First-principles data

Within GGA-PBEsol, the calcium molybdenum oxide CaMoO3 (Cmcm) (-1.5% biaxial strain in the (001) plane) is found to have a density of states within about 0.2 eV of the Fermi energy of 0.423 states/eV per atom, a strain-induced change in total energy of 6.114 meV per atom and a mean in-plane stress (negative in compression) of -5.748 GPa. Within rev-vdW-DF2, the gold indium oxide AuInO2 (P4mm) is found to have a density of states within about 0.2 eV of the Fermi energy of 0.611 states/eV per atom and an average band velocity magnitude at E_F of 2.207 10⁵ m/s. Within rSCAN, the copper zinc oxide CuZnO2 (P3m1) is found to have a density of states within about 0.2 eV of the Fermi energy of 0.605 states/eV per atom and an average band velocity magnitude at E_F of 2.343 10⁵ m/s. Within GGA-PBEsol, MoNbAl6 (C2/m) (at 8 GPa) is found to have a density of states within about 0.2 eV of the Fermi energy of 0.405 states/eV per atom.